DFT results

thermal ALD of Ir on Ir(111) from Ir(EtCp)(cod), then CH3OH, doses: 10 Pa for 2 s then 100 Pa for 10 s, with 5 s purges, cod: 1,5-cyclooctadiene
functional: a mean-field microkinetic model on r²SCAN+rVV10//rev-vdW-DF2 (worse than guessing on published processes)
remark: this model missed its lab check; the model has no sink for the precursor's carbon, so any that stays limits growth; no growth of Ir, with solid C favoured; that may be false, as this functional puts deposition too far uphill
net number of Ir atoms deposited per unit area per cycle at 100 °C: 0.00 atoms/nm²
net number of Ir atoms deposited per unit area per cycle at 200 °C: 0.00 atoms/nm²
net number of Ir atoms deposited per unit area per cycle at 300 °C: 0.00 atoms/nm²
net number of Ir atoms deposited per unit area per cycle at 400 °C: 0.00 atoms/nm²

IrCl(CO)3/SiH3CH3 thermal ALD process for IrSi on Si-terminated IrSi(011) (b < a < c), doses: 10 Pa for 2 s then 100 Pa for 10 s, with 5 s purges
functional: a mean-field microkinetic model on optB88-vdW//rev-vdW-DF2 (worse than guessing on published processes)
remark: this model missed its lab check; growth from the precursor alone may be false; the model has no sink for the precursor's carbon, so any that stays limits growth; some by-products' volatility is assumed; self-limited growth, off the film's composition, with solid C favoured
net number of Ir atoms deposited per unit area per cycle at 200 °C: 6.5 atoms/nm²
net number of Si atoms deposited per unit area per cycle at 200 °C: 2.5 atoms/nm²